{"formula": "trigonal LiIn2(0001) surface", "sg": "#164", "case": "21.7 Å film", "xc": "DFT-PBE", "average nearest-neighbour interatomic distance [Å]": 3.028, "separation of the film's two opposite outermost atomic planes [Å]": 19.42, "minimum interatomic distance [Å]": 2.996}
{"formula": "tetragonal CaLaAlO4(100) surface", "sg": "#107", "case": "9.3 Å film", "xc": "DFT-PBEsol", "ionisation energy [eV]": 4.38}